Computed values

PdMg [R-3m] by PET-MAD-S 1.6 (machine-learned potential) -> arithmetic mean of the Voigt and Reuss shear moduli 23.59 GPa, E_Hill 64.84 GPa, total energy with respect to the CsCl structure type 205.9 meV atom⁻¹, ν_H 0.374, speed of sound (longitudinal, polycrystalline) 4.203 km s⁻¹, transverse elastic wave velocity in the polycrystal 1.883 km s⁻¹
AgGaTe2 [I-42d] by MACE-MPA-0 (machine-learned potential) -> arithmetic mean of the Voigt and Reuss shear moduli 14.39 GPa, E_Hill 38.22 GPa, C11 48.81 GPa, C12 30.89 GPa, C13 31.65 GPa, C33 47.09 GPa
RbScOSe [Pmm2] by MACE-MPA-0 (machine-learned potential) (remark: doubtful: it relaxed to a cell whose proportions differ from the given one's by over 8%) -> arithmetic mean of the Voigt and Reuss shear moduli 8.96 GPa, E_Hill 24.93 GPa, ν_H 0.391, speed of sound (longitudinal, polycrystalline) 3.826 km s⁻¹, transverse elastic wave velocity in the polycrystal 1.618 km s⁻¹, Debye temperature from elastic wave velocities 180.8 K
PbSnTe2 [R-3m] by DFT-PBEsol -> arithmetic mean of the Voigt and Reuss shear moduli 29.36 GPa, E_Hill 72.57 GPa, C11 83.42 GPa, C12 18.73 GPa, C13 35.01 GPa
GeC [P3m1] by DFT-PBEsol -> arithmetic mean of the Voigt and Reuss shear moduli 152.3 GPa, E_Hill 358.8 GPa, C11 410.4 GPa, C12 91.72 GPa, C13 53.67 GPa
Cs2PNO6 [Pm] by SevenNet-0 (machine-learned potential) -> arithmetic mean of the Voigt and Reuss shear moduli 4.40 GPa, E_Hill 11.95 GPa
Cd2SeTe [P3m1] by DFT-PBE -> arithmetic mean of the Voigt and Reuss shear moduli 13.54 GPa, E_Hill 36.43 GPa, C11 58.39 GPa, C12 32.14 GPa, C13 26.30 GPa
IrNi3Si8 [R-3m] by MACE-MPA-0 (machine-learned potential) -> arithmetic mean of the Voigt and Reuss shear moduli 42.19 GPa, E_Hill 116.6 GPa, C11 207.2 GPa, C12 132.6 GPa, C13 138.1 GPa, C33 253.7 GPa
InGaAl2Se6 [R3] by MACE-MPA-0 (machine-learned potential) -> arithmetic mean of the Voigt and Reuss shear moduli 17.42 GPa, E_Hill 47.60 GPa, C11 92.92 GPa, C12 56.65 GPa, C13 33.96 GPa, C33 99.34 GPa
Mg2Zn5O7 [R3m] by MACE-MPA-0+D3(BJ) (machine-learned potential) -> arithmetic mean of the Voigt and Reuss shear moduli 42.02 GPa, E_Hill 114.2 GPa, C11 210.5 GPa, C12 104.7 GPa, C13 88.44 GPa, C33 226.1 GPa
RbAgS [P4/nmm] by DFT-PBEsol -> arithmetic mean of the Voigt and Reuss shear moduli 14.70 GPa, E_Hill 37.99 GPa, C11 59.24 GPa, C12 15.24 GPa, C13 21.79 GPa
SnGeC6 [P-42m] by PET-OMat-S (machine-learned potential) -> arithmetic mean of the Voigt and Reuss shear moduli 138.3 GPa, E_Hill 342.3 GPa, C11 321.7 GPa, C12 139.5 GPa, C13 143.9 GPa, C33 490.7 GPa
RbF [Pm-3m] by SevenNet-0 (machine-learned potential) -> arithmetic mean of the Voigt and Reuss shear moduli 7.62 GPa, E_Hill 20.46 GPa, energy relative to the rock-salt phase 100.2 meV atom⁻¹, ν_H 0.342; vs expt.: RbF (Fm-3m): shear modulus 12.7 GPa; RbF (NaCl structure, Fm-3m): Young's modulus 33.35 GPa (polycrystal, 298 K, Voigt-Reuss-Hill average of single-crystal constants, from single-crystal elastic constants), Poisson's ratio 0.299 (polycrystal, 298 K, Voigt-Reuss-Hill average of single-crystal constants, from single-crystal elastic constants)
Ir2Ni6GeSi3 [Pm] by SevenNet-l3i5 (machine-learned potential) -> arithmetic mean of the Voigt and Reuss shear moduli 41.38 GPa, E_Hill 115.3 GPa, ν_H 0.393, speed of sound (longitudinal, polycrystalline) 4.825 km s⁻¹, transverse elastic wave velocity in the polycrystal 2.023 km s⁻¹, Debye temperature from elastic wave velocities 295.7 K
ZrCrN2 [P-3m1] by SevenNet-l3i5 (machine-learned potential) (remark: not the ground state) -> arithmetic mean of the Voigt and Reuss shear moduli 77.99 GPa, E_Hill 204.5 GPa, C11 269.3 GPa, C12 93.01 GPa, C13 133.8 GPa, C33 419.2 GPa
Sc2GaAlO6 [R3] by MACE-MPA-0 (machine-learned potential) -> arithmetic mean of the Voigt and Reuss shear moduli 84.42 GPa, E_Hill 220.1 GPa, C11 322.0 GPa, C12 149.7 GPa, C13 110.4 GPa, C33 300.6 GPa
Ca2TiReO6 [Fm-3m] by MACE-MPA-0 (machine-learned potential) -> arithmetic mean of the Voigt and Reuss shear moduli 69.60 GPa, E_Hill 186.0 GPa, C11 342.0 GPa, C12 112.5 GPa, C44 49.20 GPa, ν_H 0.336
CrVSb2 [P-3m1] by PET-OMat-S (machine-learned potential) -> arithmetic mean of the Voigt and Reuss shear moduli 34.94 GPa, E_Hill 88.92 GPa, C11 88.52 GPa, C12 53.99 GPa, C13 51.56 GPa, C33 94.85 GPa
InP [R-3m] by GFN1-xTB (tight binding) -> arithmetic mean of the Voigt and Reuss shear moduli 18.74 GPa, E_Hill 50.07 GPa, C11 66.71 GPa, C12 34.79 GPa, C13 37.17 GPa, C33 122.2 GPa; vs expt.: InP (F-43m): shear modulus 34 GPa, Young's modulus 89 GPa
GaAl2P3 [Imm2], using the GaAl2As3 cell parameters by DFT-PBEsol -> arithmetic mean of the Voigt and Reuss shear moduli 44.14 GPa, E_Hill 102.4 GPa
ZrW3Si4 [Pmm2] by PET-OMat-S (machine-learned potential) (remark: doubtful: it relaxed to a cell whose proportions differ from the given one's by over 8%) -> arithmetic mean of the Voigt and Reuss shear moduli 69.51 GPa, E_Hill 184.8 GPa, ν_H 0.329, speed of sound (longitudinal, polycrystalline) 5.268 km s⁻¹, transverse elastic wave velocity in the polycrystal 2.658 km s⁻¹, Debye temperature from elastic wave velocities 352.6 K
InGaS2 [P-6m2] by SevenNet-0+D3(BJ) (machine-learned potential) -> arithmetic mean of the Voigt and Reuss shear moduli 17.16 GPa, E_Hill 44.59 GPa, C11 82.13 GPa, C12 34.51 GPa, C13 15.39 GPa, C33 53.04 GPa
GaAl3O6 [R3] by DFT-r2SCAN -> arithmetic mean of the Voigt and Reuss shear moduli 146.1 GPa, E_Hill 366.9 GPa, C11 476.0 GPa, C12 170.6 GPa, C13 124.7 GPa
VB2 [P6_3/mmc] by MACE-MPA-0 (machine-learned potential) -> arithmetic mean of the Voigt and Reuss shear moduli 195.4 GPa, E_Hill 485.1 GPa, C11 555.2 GPa, C12 177.1 GPa, C13 184.7 GPa, C33 615.9 GPa; vs expt.: VB2 (P6/mmm): Young's modulus 510 GPa